Calculated properties

* vacuum-separated Hf0.5Zr0.5O2 (-111) slab containing 5 cation layers and constructed from the monoclinic structure (space group P21/c), hafnium planes alternating with zirconium planes, each surface carrying 4 NH in place of 4 O per 44 Å² cell: PBEsol on r²SCAN+rVV10 geometries (remark: not checked against measurements; sensitive to the arrangement of H) magnitude of the difference between its faces' vacuum levels 0.02 eV